{"formula": "Y3CoC4 (yttrium cobalt carbide)", "sg": "C2/m", "case": "fixed Ca3CoC4 cell", "xc": "DFT (r2SCAN)", "mean distance to the nearest neighbour [Å]": 1.817, "mean distance from the Y site to its first shell of neighbours [Å]": 2.819}
{"formula": "trigonal BaSi2", "sg": "P-3m1", "case": "(11-20) biaxial strain, ε = +1.5%", "xc": "DFT (LDA)", "density of states within about 0.2 eV of the Fermi level [states/eV per atom]": 0.318, "mean Fermi velocity [10⁵ m/s]": 5.566}
{"formula": "tetragonal PdF2", "xc": "mTASK", "remark": "doubtful: a missing or small moment may come from starting with too little spin, or none", "density of states within about 0.2 eV of the Fermi level [states/eV per atom]": 0.811}
{"formula": "PbBPO5", "sg": "P3121", "xc": "B3PW91", "onset of strong absorption (10 per μm) [eV]": 6.729, "reflectance at 589 nm [%]": 8.115, "refractive index at 589 nm": 1.797, "extinction coefficient at 589 nm": 0.000, "refractive index at 193 nm": 2.236, "extinction coefficient at 193 nm": 0.003}
{"formula": "Zn4SbP3I4", "sg": "Cm", "xc": "HSE06+D3(BJ)", "theoretical smallest direct gap [eV]": 0.605}
{"formula": "intermetallic HfMn2Zn3", "sg": "P4/mmm", "case": "fixed HfTi2Zn3 cell", "xc": "DFT (r2SCAN)", "net magnetic moment [μB/atom]": 1.25}
{"formula": "MoSn2S5Se", "sg": "P3m1", "xc": "r2SCAN+rVV10", "density of states within about 0.2 eV of the Fermi level [states/eV per atom]": 0.147}
{"formula": "Au5SnSb", "sg": "P4/mmm", "xc": "DFT-PBEsol", "formation energy [eV/atom]": 0.01}